DFT results

DD-r2SCAN run on monoclinic HfO₂ (P2₁/c), lithium-on-hafnium substitution (Li(Hf)), total magnetization (μB): 0 for q = -1, 1 for q = -2, metastable minimum for q = -2 (remark: one charge is never the lowest (negative U); one vibration describes it poorly; such values missed their lab check) finished: effective vibrational energy ħΩ of the charge -1 state along the -1/-2 configuration coordinate = 92 meV, Huang–Rhys factor in charge state -2, starting from the geometry of charge state -1 = 110, effective vibrational energy ħΩ of the charge -2 state along the -1/-2 configuration coordinate = 36 meV
r²SCAN run on bixbyite In₂O₃ (Ia-3), aluminum-on-indium substitution (Al(In)), at the In site with 6 O neighbors (average distance 2.19 Å), spin moment 1 μB in the +1 charge state and 0 μB in the 0 charge state, with the 0 charge state in a metastable structure (remark: such values missed their lab check) finished: effective vibrational energy ħΩ of the charge +1 state along the +1/0 configuration coordinate = 28 meV, E_rel (q = 0, from the q = +1 geometry) = 1.09 eV, Huang–Rhys factor in charge state 0, starting from the geometry of charge state +1 = 24, effective vibrational energy ħΩ of the charge 0 state along the +1/0 configuration coordinate = 42 meV
r²SCAN run on monoclinic InGaZnO₄ (P2/m), sulfur-on-oxygen substitution (S(O)), cation-ordered structure, O site coordinated by 1 Ga + 3 In, average distance 2.15 Å, total magnetic moment 1 μB for q = +5 and 0 μB for q = +4, metastable configuration for q = +4 (remark: it has rearranged away from the named sites; one charge is never the lowest (negative U); an unsure charge correction; one charge would lose its carrier to a band; such values missed their lab check) finished: effective vibrational energy ħΩ of the charge +5 state along the +5/+4 configuration coordinate = 29 meV, E_rel (q = +4, from the q = +5 geometry) = 1.33 eV, Huang–Rhys factor in charge state +4, starting from the geometry of charge state +5 = 33, effective vibrational energy ħΩ of the charge +4 state along the +5/+4 configuration coordinate = 37 meV, PL band width W(0 K) for electron capture by the +5 state = 0.58 eV
r²SCAN run on hexagonal La2O3 (P-3m1), vacancy of La, net spin 1 μB at charge 0 and 0 μB at charge -1, in a metastable form at charge 0 (remark: the same atoms are lower as another defect; such values missed their lab check) finished: effective vibrational energy ħΩ of the charge 0 state along the 0/-1 configuration coordinate = 14 meV, E_rel (q = -1, from the q = 0 geometry) = 0.46 eV, Huang–Rhys factor in charge state -1, starting from the geometry of charge state 0 = 11, effective vibrational energy ħΩ of the charge -1 state along the 0/-1 configuration coordinate = 25 meV, PL band width W(0 K) for electron capture by the 0 state = 0.38 eV